{"compound": "conversion of the ring species cyclo[CH2CH2CH2CH2CH]* to cyclo[CH2CH2CH2CHCH]* with release of H* onto Mo(110)", "method": "rev-vdW-DF2", "remark": "this method missed its lab check", "forward barrier E_a,fwd, referenced to the adsorbed reactant [eV]": 0.20}
{"compound": "H–acac bond cleavage in adsorbed Hacac to give acac* and H* on the (10-11) face of Ru", "system": "Hacac: acetylacetone (enol), acac: acetylacetonate", "method": "optB88-vdW//rev-vdW-DF2", "remark": "the same calculation in rev-vdW-DF2 missed its lab check", "forward barrier E_a,fwd, referenced to the adsorbed reactant [eV]": 0.70, "transition-state level on the energy profile, with the gas-phase reactant as zero [eV]": -1.38}
{"compound": "splitting of surface-bound SiIN(C(CH3)(NCH(CH3)2))(CH(CH3)2) into surface-bound SiI and N,N'-diisopropylacetamidinate fragments on the Si-terminated (111) face of CoSi2", "system": "iPr-amd: N,N'-diisopropylacetamidinate", "method": "optB88-vdW//rev-vdW-DF2", "remark": "the same calculation in rev-vdW-DF2 missed its lab check", "forward barrier E_a,fwd, referenced to the adsorbed reactant [eV]": 1.25}
{"compound": "decomposition of SiH2SiH2* into 2 SiH2* over the Ru/Si-terminated (110) surface of RuSi in the CsCl structure", "method": "optB88-vdW//rev-vdW-DF2", "remark": "the same calculation in rev-vdW-DF2 missed its lab check; a bond is so stretched that an adsorbate may be little more than its pieces", "forward barrier E_a,fwd, referenced to the adsorbed reactant [eV]": 0.89}
{"compound": "the reaction SiH2I* → SiH2* + I* on Ni-terminated δ-Ni2Si(100) (axes b < a < c)", "method": "r2SCAN+rVV10//rev-vdW-DF2", "remark": "the same calculation in rev-vdW-DF2 missed its lab check; a pose with a barely broken bond is lower", "forward barrier E_a,fwd, referenced to the adsorbed reactant [eV]": 0.53}
{"compound": "SiH2SiH2(ads) → 2 SiH2(ads) on NbSi2(10-12) with Si termination", "method": "optB88-vdW//rev-vdW-DF2", "remark": "the same calculation in rev-vdW-DF2 missed its lab check; an adsorbate has partly split", "forward barrier E_a,fwd, referenced to the adsorbed reactant [eV]": 0.31}
{"compound": "RhCl(PF3)2* → RhCl(PF3)* + PF3* on C2H5-precovered Rh(111) (5.1 C2H5/nm²)", "system": "in-plane cell area 1.57 nm²", "method": "r2SCAN+rVV10//rev-vdW-DF2", "remark": "the same calculation in rev-vdW-DF2 missed its lab check on clean surfaces' barriers; the slab's lower magnetic state isn't used", "forward barrier E_a,fwd, referenced to the adsorbed reactant [eV]": 0.14, "transition-state level on the energy profile, with the gas-phase reactant as zero [eV]": -2.10, "TS energy shift, covered minus clean surface, gas-referenced [eV]": 1.58}
{"compound": "reaction Al(acac)(CH3)* → Al(acac)* + CH3* on Al/Co-terminated CoAl(110)", "system": "acac: acetylacetonate", "method": "rev-vdW-DF2", "remark": "this method missed its lab check; the program warned about an electronic state", "forward barrier E_a,fwd, referenced to the adsorbed reactant [eV]": 0.54}
{"compound": "MoSi2(10-11) surface reaction SiBr2N(CH3)2* → SiBrN(CH3)2* + Br* (hexagonal crystal structure, Si-terminated slab)", "method": "RPBE//rev-vdW-DF2", "forward barrier E_a,fwd, referenced to the adsorbed reactant [eV]": 0.18}
{"compound": "the reaction SiCl2CH3* → SiClCH3* + Cl* on Ni/Si-terminated NiSi(111)", "method": "optB88-vdW//rev-vdW-DF2", "remark": "the same calculation in rev-vdW-DF2 missed its lab check", "forward barrier E_a,fwd, referenced to the adsorbed reactant [eV]": 0.31}
{"compound": "decomposition of surface-bound CH3CH2CHC to surface-bound CH2CH2CHC and hydrogen adatom on Ir(211)", "method": "RPBE//rev-vdW-DF2", "forward barrier E_a,fwd, referenced to the adsorbed reactant [eV]": 0.55}
{"compound": "the reaction CCHCHCHO* → CCHCHCO* + H* on W(110)", "method": "r2SCAN+rVV10//rev-vdW-DF2", "remark": "the same calculation in rev-vdW-DF2 missed its lab check", "forward barrier E_a,fwd, referenced to the adsorbed reactant [eV]": 0.27}
{"compound": "CH2C(CH2)NH2_ads → CH2C(CH2)NH_ads + H_ads on aluminum-terminated theta-phase CuAl2(001)", "method": "RPBE//rev-vdW-DF2", "forward barrier E_a,fwd, referenced to the adsorbed reactant [eV]": 1.21}
{"compound": "the reaction Al(CH3)I2* → Al(CH3)I* + I* on Al/Sc-terminated Al3Sc(111)", "method": "optB88-vdW//rev-vdW-DF2", "remark": "the same calculation in rev-vdW-DF2 missed its lab check", "forward barrier E_a,fwd, referenced to the adsorbed reactant [eV]": 0.05, "transition-state level on the energy profile, with the gas-phase reactant as zero [eV]": -2.18}
{"compound": "the reaction TaNF2* → TaNF* + F* on N-terminated ε-TaN(10-11)", "method": "RPBE//rev-vdW-DF2", "forward barrier E_a,fwd, referenced to the adsorbed reactant [eV]": 0.57}
{"compound": "the reaction SiClN(CH3)2* → SiN(CH3)2* + Cl* on Si-terminated Mo3Si(110)", "method": "rev-vdW-DF2", "remark": "this method missed its lab check", "forward barrier E_a,fwd, referenced to the adsorbed reactant [eV]": 0.60}